{"compound": "alpha-quartz SiO2", "system": "Te incorporated on the O sublattice, net spin 2 μB at charge +2 and 1 μB at charge +1, in a metastable form at charge +2", "method": "r2SCAN meta-GGA", "remark": "from an extrapolated curve; such values missed their lab check", "Franck–Condon relaxation energy in charge state +2 after a vertical transition from charge state +1 [eV]": 2.00}
{"compound": "a-Si3N4 surface (4.3 NH2 nm⁻², 4.3 NH nm⁻²)", "system": "band of the N-H stretch of hydrogen-bonded NH bonded to two Si (2 modes per cell), 1.2 nm² cell", "method": "rev-vdW-DF2", "remark": "one small patch, and a learned potential made the glass", "bond length averaged over the stretching bonds [Å]": 1.027}
{"compound": "AlHCl2 adsorbed on Al-terminated RuAl(100)", "method": "rev-vdW-DF2", "remark": "this method missed its lab check", "E_ads (negative if bound) [eV]": -2.52, "E_form (ref. Al(s), HCl(g), H2(g)) [eV]": -4.19}
{"compound": "amorphous In-Zn oxide (In:Zn = 1:1)", "system": "O atom (bonded to 1 In and 3 Zn at 1.93 to 2.25 Å), defect-free, quenched sample 3", "method": "r2SCAN meta-GGA", "remark": "such values missed their lab check; a learned potential made the glass", "¹⁷O QCC (C_Q) [MHz]": 2.57, "η (EFG)": 0.13}
{"compound": "monoclinic HfO2", "space_group": "P21/c", "system": "Pb on Hf's site, charge -2, atom: Hf with 7 O at 1.95 to 2.26 Å, 4.0 Å from the defect", "method": "r2SCAN ΔSCF", "remark": "such values missed their lab check, which had only other elements; the frozen core may make Hf's shifts 10 to 20% too large", "Hf 4f core-level shift (CLS) referenced to the ideal bulk crystal [eV]": -0.62, "initial-state term of ΔE_B(Hf 4f) (defective minus perfect crystal) [eV]": -0.55, "final-state term of the Hf 4f CLS (referenced to the defect-free bulk) [eV]": -0.07}
{"compound": "HfZrO4", "space_group": "Pc", "system": "Cu on Hf's site, polar orthorhombic phase, Hf and Zr in alternate (001) planes, charge -3", "method": "r2SCAN meta-GGA", "Bader partial charge q on one zirconium atom lying 3.5 Å from the defect center [e]": 2.65, "Bader partial charge q on one hafnium atom lying 4.0 Å from the defect center [e]": 2.65}
{"compound": "clean (0001) surface of ruthenium", "system": "N atom (in H3N2; bonded to H and N, and to 2 Ru of the surface) of the adsorbed product of the step N2H4 → NHNH2* + H* (N2H4 dissociates at a bond to H), coverage 0.99 per nm²", "method": "r2SCAN+rVV10", "remark": "the product may have lower forms", "N-H bond distance [Å]": 1.02, "length of the N–N bond [Å]": 1.45, "nitrogen–ruthenium bond distance to the surface [Å]": 2.11, "height above the topmost non-hydrogen atom of the adsorbate-free surface [Å]": 1.7}
{"compound": "one Au atom on free-standing pristine monolayer 1H-MoS2, at 2% biaxial tension", "method": "RPBE on r2SCAN+rVV10 geometries", "remark": "the same calculation in r2SCAN+rVV10 missed its lab check", "binding energy at the global-minimum site with respect to the free atom, positive if bound [eV]": 0.35, "E_TS − E_free atom for penetration through the sheet [eV]": 4.96}
{"compound": "rocksalt MgO with 2 Mg replaced by Be in a supercell of 16 formula units", "system": "one quasi-random cell, (001) film clamped to the lattice of VN, space group P1, pseudocubic axes a ≤ b, single domain at 0 K and fixed strain", "method": "DFT-LDA", "remark": "not checked against measurements; r2SCAN+rVV10 misses the rise in permittivity seen in real (Be,Mg)O films", "effective dielectric constant perpendicular to the film plane over a ±1 MV/cm field range": 11.7, "induced out-of-plane polarisation at a field of 1 MV/cm, in the stiffer sense [μC/cm²]": 0.94, "volumetric energy storage density (ESD) at 1 MV/cm across the film thickness in the stiffer bias polarity [J/cm³]": 0.47}
{"compound": "amorphous 2:1:1 indium-gallium-zinc oxide", "system": "Ga atom (bonded to 4 O; 2.73 Å from the defect) at interstitial H (charge +1; as a hydroxyl; nearest metals Ga at 2.3 Å, Zn at 2.5 Å, In at 2.7 Å, Ga at 2.7 Å and Zn at 2.8 Å)", "method": "LAK on r2SCAN geometries", "remark": "such values missed their lab check; a learned potential made the glass", "⁷¹Ga QCC (C_Q) [MHz]": 16.8}
{"compound": "amorphous 5:1:6 indium-gallium-zinc oxide", "system": "Zn atom (neighbours O at 1.92, 2.00, 2.08 and 2.20 Å; H at 1.87 Å; nearest metal Zn at 2.60 Å; 1.87 Å from the defect) at an O vacancy holding one H (charge 0; as H on metal; the missing O was bonded to 2 In and 2 Zn; nearest metals Zn at 1.9 Å, Zn at 2.1 Å, In at 2.1 Å, In at 2.3 Å and In at 3.7 Å)", "method": "r2SCAN meta-GGA", "remark": "a learned potential made the glass; this form is never the stable one in HSE06", "s-channel spin population in the atom's projector augmented-wave sphere [electrons]": 0.005, "p component of the local spin magnetization in the PAW sphere [electrons]": 0.009, "local d spin magnetization in the PAW sphere [electrons]": 0.021}
{"compound": "inward diffusion of H at the Mo(110) surface", "system": "1.8 H atoms/nm², from its most stable site up to 2.15 Å deep to that 2.15 to 4.3 Å deep, no tunneling", "method": "rev-vdW-DF2 + harmonic transition-state theory", "lg(k/s⁻¹) at 200 °C": 10.7, "lg(k/s⁻¹) at 300 °C": 11.1, "lg(k/s⁻¹) at 400 °C": 11.5}
{"compound": "vapor-phase ligand metathesis of WCl5 with Si2H6 giving WHCl4 and SiH3SiH2Cl", "method": "PW6B95-D3(BJ)//ωB97X-D3(BJ)", "remark": "not checked against measurements; strong spin-orbit coupling is left out", "ΔH of reaction at 298 K [kJ/mol]": 3.2}
{"compound": "polar orthorhombic Pca2₁ Hf0.5Zr0.5O2 with an O vacancy at the 180° domain wall on (010)", "system": "with the tetragonal pattern kept and the polar layers in register, cations ordered in planes that alternate along c, charge 0, defect at (0.25, 0.75, 0.25) of the non-polar parent's cell, 3-fold O site, one defect per 53 Å² of wall, wall moving with oxygen staying in its cation tetrahedron", "method": "LDA on r2SCAN+rVV10 geometries", "remark": "not checked against measurements", "activation energy for the domain wall to step through the defect (easier direction) [eV]": 0.031, "E_a for the wall step through the defect, harder direction [eV]": 0.037, "largest overall uphill energy for the domain wall to get past the defect, easier of the two directions [eV]": 0.133, "overall activation energy for the domain wall to cross the defect, harder direction [eV]": 0.140, "barrier to domain-wall motion in the defect-free reference, same wall area [eV]": 0.080}
{"compound": "gaseous Ta(NMe2)", "system": "name: (dimethylamido)tantalum", "method": "ωB97M-V//ωB97X-D3(BJ)", "remark": "not checked against measurements", "EA (vertical) [eV]": 0.07, "electron affinity E(optimized neutral) − E(optimized anion) [eV]": 0.16, "anion VDE [eV]": 0.22}
{"compound": "polar Pca2_1 Hf0.5Zr0.5O2(001) slab between the (110) faces of two molybdenum electrodes shorted together", "system": "8 cation planes thick, ordered alloy, at -2% biaxial strain, bcc Mo strained to fit the film, abrupt single-domain model, polarization counted from cubic fluorite", "method": "r2SCAN+rVV10", "remark": "not checked against measurements", "normal component of the electric field within the film (negative if directed against the polarisation) [MV/cm]": 0.5}
{"compound": "gaseous Cu(acac)2⁺", "system": "triplet, cation of: bis(acetylacetonato)copper", "method": "r2SCAN-D4//ωB97X-D3(BJ)", "remark": "the singlet is spin-contaminated, so the true gap is probably about twice this; a ground state's spin is unsure", "electronic energy difference (singlet minus triplet) [eV]": 0.05}
{"compound": "HCO adsorbed on Cl-precovered Rh(111) with 6.0 Cl atoms per nm²", "system": "1.01 nm² cell", "method": "rev-vdW-DF2", "remark": "this method missed its lab check on clean surfaces", "energy of formation from CH4(g), H2O(g) and H2(g) [eV]": 1.49}
{"compound": "the aqueous cleavage of the Ge-O bond of Ge(OH)F2-OGe(OH)3 (a cluster model of GeO2) by HCl", "system": "3 further explicit waters, etchant at 1 mol/L, its parts already together, associative path", "method": "PBE0-D3(BJ)/SMD//B3LYP-D4", "remark": "this method missed its lab check; the change with temperature is unreliable", "common logarithm of the transition-state theory (TST) rate per bond per second with 1 molar pre-associated etchant at 80 °C": 8.2}
{"compound": "polar orthorhombic (Pca21) HfO2 with Ti on 12.5% of the cation sites", "system": "(111) film at +2% biaxial strain, one quasi-random Hf28Ti4O64 cell", "method": "GGA-PBEsol", "remark": "not checked against measurements", "unit-cell parameter a [Å]": 5.287, "cell length b [Å]": 5.007, "cell parameter c [Å]": 5.044}
{"compound": "3-ML H-MoTe2 with AbA/CaC/AbA interlayer registry", "system": "sites lettered from the bottom, anions in capitals", "method": "optB86b-vdW", "remark": "not checked against measurements", "valence band maximum with respect to the top-surface vacuum level [eV]": -5.016, "CBM energy referenced to the top-surface vacuum level [eV]": -4.093}
{"compound": "isolated neutral Ne–Xe diatomic system", "system": "lowest electronic state found", "method": "scalar-relativistic r2SCAN", "E_HOMO at R = 1.8 Å [eV]": -5.73, "E_HOMO at R = 2 Å [eV]": -6.68, "E_HOMO at R = 2.2 Å [eV]": -7.40, "E_HOMO at R = 2.4 Å [eV]": -7.89, "E_HOMO at R = 2.6 Å [eV]": -8.19, "E_HOMO at R = 2.8 Å [eV]": -8.37}
{"compound": "the gas-phase dissociation Ru(C2H4)(CO)4 → Ru(C2H4)(CO)3 + CO", "method": "r2SCAN-D4//ωB97X-D3(BJ)", "remark": "not checked against measurements", "BDE at 0 K [eV]": 1.53}
{"compound": "interstitial H in amorphous In-Ga-Zn oxide (In:Ga:Zn = 4:2:3)", "method": "DD-PBE0", "remark": "a learned potential made the glass; not checked against measurements", "SD over sites of the lowest one-hop proton transfer barrier to another O, charge state +1 [eV]": 0.29}